DFT results

Formula; System; Functional; Remark; N_s↑ − N_s↓ in the atom's PAW sphere [electrons]; p spin population ρ_p inside the atom's PAW sphere [electrons]
amorphous InGaZnO4; "O atom (neighbours Zn at 2.05 Å (which has 4 O), In at 2.08 Å (5 O), In at 2.12 Å (5 O), In at 2.23 Å (5 O); 4.55 Å from the defect) at an O vacancy holding one H (charge 0; as H on metal; the missing O was bonded to 1 In, 2 Ga and 1 Zn; nearest metals Ga at 1.8 Å, Zn at 2.1 Å, In at 2.3 Å, Ga at 2.4 Å and In at 3.3 Å)"; LAK on r2SCAN geometries; "a learned potential made the glass; it may ionize in a larger cell; this form is never the stable one in HSE06"; 0.010; 0.053